Computed values

Al$_{10}$Cu$_{4}$Ru (I4/mmm), V$_{\mathrm{Al}}$[0] (site 2 of 3), supercell of 30 atoms / r²SCAN / average outward displacement of the defect's nearest neighbors: -0.008 angstrom / displacement d$_{max}$ of the most displaced host atom: 0.102 angstrom
Al$_{2}$LaSc (Fm$\bar{3}$m), V$_{\mathrm{La}}$[0], supercell of 32 atoms / r²SCAN / average outward displacement of the defect's nearest neighbors: -0.633 angstrom / displacement d$_{max}$ of the most displaced host atom: 0.633 angstrom
AlGa$_{3}$Sb$_{4}$ (C222$_{1}$), Ga$_{\mathrm{Sb}}$[0] (next to 2 Al and 2 Ga), supercell of 32 atoms / r²SCAN / average outward displacement of the defect's nearest neighbors: -0.151 angstrom / displacement d$_{max}$ of the most displaced host atom: 0.179 angstrom
Cd$_{3}$HgTe$_{4}$ (P3m1), V$_{\mathrm{Cd}}$[0] (site 3 of 3), supercell of 32 atoms / r²SCAN / average outward displacement of the defect's nearest neighbors: -0.185 angstrom / displacement d$_{max}$ of the most displaced host atom: 0.250 angstrom
Y3NiIn5 (P31m), neutral Y vacancy, 27-atom cell / r²SCAN / average outward displacement of the defect's nearest neighbors: -0.063 angstrom / displacement d$_{max}$ of the most displaced host atom: 0.160 angstrom
As$_{4}$Ga$_{5}$InP$_{2}$ (Pmm2), Ga$_{\mathrm{P}}$[0] (site 2 of 2), supercell of 24 atoms / r²SCAN / average outward displacement of the defect's nearest neighbors: 0.069 angstrom / displacement d$_{max}$ of the most displaced host atom: 0.074 angstrom
MgHfAl2 (P4/mmm), neutral Mg vacancy, 32-atom cell / r²SCAN / average outward displacement of the defect's nearest neighbors: -0.043 angstrom / displacement d$_{max}$ of the most displaced host atom: 0.052 angstrom
GaRuSr$_{2}$ (R3m), Ga$_{\mathrm{Ru}}$[0], supercell of 28 atoms / r²SCAN / average outward displacement of the defect's nearest neighbors: 0.070 angstrom / displacement d$_{max}$ of the most displaced host atom: 0.070 angstrom
PdRh$_{2}$Y$_{5}$ (Fmmm), Rh$_{\mathrm{Y}}$[0] (9-fold site), supercell of 32 atoms / r²SCAN / average outward displacement of the defect's nearest neighbors: -0.169 angstrom / displacement d$_{max}$ of the most displaced host atom: 0.856 angstrom
Pd$_{9}$Ti$_{2}$V (P4/mmm), Pd$_{\mathrm{V}}$[0], supercell of 48 atoms / r²SCAN / average outward displacement of the defect's nearest neighbors: 0.036 angstrom / displacement d$_{max}$ of the most displaced host atom: 0.047 angstrom
Cu$_{4}$Pd$_{5}$W (P4/mmm), V$_{\mathrm{W}}$[0], supercell of 40 atoms / r²SCAN / average outward displacement of the defect's nearest neighbors: -0.060 angstrom / displacement d$_{max}$ of the most displaced host atom: 0.109 angstrom
Pt$_{5}$SSe$_{8}$Te (P3m1), V$_{\mathrm{Pt}}$[0] (site 5 of 5), supercell of 45 atoms / r²SCAN+D3(BJ) / average outward displacement of the defect's nearest neighbors: 0.010 angstrom / displacement d$_{max}$ of the most displaced host atom: 0.247 angstrom
Hf$_{3}$Ru$_{4}$Zr (Pmmm), Zr$_{\mathrm{Ru}}$[0] (next to 4 Hf and 4 Zr), supercell of 32 atoms / r²SCAN / average outward displacement of the defect's nearest neighbors: 0.058 angstrom / displacement d$_{max}$ of the most displaced host atom: 0.062 angstrom
CoNi$_{2}$Pt$_{3}$ (C2/m), V$_{\mathrm{Ni}}$[0] (site 3 of 3), supercell of 36 atoms / r²SCAN / average outward displacement of the defect's nearest neighbors: -0.022 angstrom / displacement d$_{max}$ of the most displaced host atom: 0.053 angstrom
Ru$_{2}$VZn (Fm$\bar{3}$m), Ru$_{\mathrm{Zn}}$[0], supercell of 32 atoms / r²SCAN / average outward displacement of the defect's nearest neighbors: -0.014 angstrom / displacement d$_{max}$ of the most displaced host atom: 0.055 angstrom
HfS$_{2}$Se$_{2}$Sn (C2), S$_{\mathrm{Sn}}$[0], supercell of 24 atoms / r²SCAN / average outward displacement of the defect's nearest neighbors: -0.023 angstrom / displacement d$_{max}$ of the most displaced host atom: 0.301 angstrom
GaGeSb (P-3m1), neutral Sb-on-Ge antisite, 24-atom cell / PBEsol / average outward displacement of the defect's nearest neighbors: 0.155 angstrom / displacement d$_{max}$ of the most displaced host atom: 0.163 angstrom
InGa6P7 (P1), neutral P vacancy (site 3 of 4), 28-atom cell / r²SCAN / average outward displacement of the defect's nearest neighbors: -0.145 angstrom / displacement d$_{max}$ of the most displaced host atom: 0.528 angstrom
Ca$_{2}$S$_{4}$Sn (Pbam), V$_{\mathrm{Ca}}$[0], supercell of 28 atoms / r²SCAN / average outward displacement of the defect's nearest neighbors: 0.048 angstrom / displacement d$_{max}$ of the most displaced host atom: 0.159 angstrom
Al$_{4}$As$_{7}$Ga$_{4}$P (R3), V$_{\mathrm{Ga}}$[0] (site 1 of 2), supercell of 32 atoms / r²SCAN / average outward displacement of the defect's nearest neighbors: -0.139 angstrom / displacement d$_{max}$ of the most displaced host atom: 0.315 angstrom
SbTaTi (I4/mmm), V$_{\mathrm{Ti}}$[0], supercell of 30 atoms / r²SCAN / average outward displacement of the defect's nearest neighbors: -0.057 angstrom / displacement d$_{max}$ of the most displaced host atom: 0.099 angstrom
AlFeHfPd (I$\bar{4}$m2), Al$_{\mathrm{Pd}}$[0], supercell of 32 atoms / PBEsol / average outward displacement of the defect's nearest neighbors: 0.017 angstrom / displacement d$_{max}$ of the most displaced host atom: 0.045 angstrom
Sc2FeAu (P4/mmm), neutral Au-on-Fe antisite, 32-atom cell / r²SCAN / average outward displacement of the defect's nearest neighbors: 0.097 angstrom / displacement d$_{max}$ of the most displaced host atom: 0.097 angstrom
AgPdY$_{2}$ (P4/mmm), V$_{\mathrm{Pd}}$[0], supercell of 32 atoms / r²SCAN / average outward displacement of the defect's nearest neighbors: 0.000 angstrom / displacement d$_{max}$ of the most displaced host atom: 0.018 angstrom
Hg$_{6}$S$_{2}$Se$_{3}$Te (P$\bar{4}$m2), V$_{\mathrm{S}}$[0], supercell of 24 atoms / r²SCAN / average outward displacement of the defect's nearest neighbors: -0.028 angstrom / displacement d$_{max}$ of the most displaced host atom: 1.107 angstrom
As$_{2}$IrLa (R$\bar{3}$m), As$_{\mathrm{Ir}}$[0], supercell of 32 atoms / r²SCAN / average outward displacement of the defect's nearest neighbors: 0.150 angstrom / displacement d$_{max}$ of the most displaced host atom: 0.161 angstrom
tetragonal Ag$_{2}$HgI$_{4}$, V$_{\mathrm{Hg}}$[0], supercell of 35 atoms / r²SCAN / average outward displacement of the defect's nearest neighbors: -0.231 angstrom / displacement d$_{max}$ of the most displaced host atom: 0.234 angstrom
monoclinic HNaO (P2$_{1}$/m), V$_{\mathrm{O}}$[0], supercell of 24 atoms / r²SCAN / average outward displacement of the defect's nearest neighbors: -0.825 angstrom / displacement d$_{max}$ of the most displaced host atom: 0.829 angstrom
Hf4MoC5 (R-3m), neutral C vacancy (site 2 of 3), 30-atom cell / r²SCAN / average outward displacement of the defect's nearest neighbors: 0.093 angstrom / displacement d$_{max}$ of the most displaced host atom: 0.093 angstrom
FeMn$_{2}$Ni$_{7}$Pt$_{2}$ (Cmmm), V$_{\mathrm{Ni}}$[0] (next to 2 Fe, 2 Mn and 8 Ni), supercell of 24 atoms / r²SCAN / average outward displacement of the defect's nearest neighbors: -0.011 angstrom / displacement d$_{max}$ of the most displaced host atom: 0.069 angstrom
Au$_{2}$Mg$_{3}$Zn$_{2}$ (Cmmm), Au$_{\mathrm{Zn}}$[0], supercell of 28 atoms / r²SCAN / average outward displacement of the defect's nearest neighbors: 0.029 angstrom / displacement d$_{max}$ of the most displaced host atom: 0.147 angstrom
Al$_{4}$Cu$_{5}$Ni (Cm), V$_{\mathrm{Al}}$[0] (next to 2 Al, 8 Cu and 1 Ni), supercell of 30 atoms / r²SCAN / average outward displacement of the defect's nearest neighbors: -0.016 angstrom / displacement d$_{max}$ of the most displaced host atom: 0.155 angstrom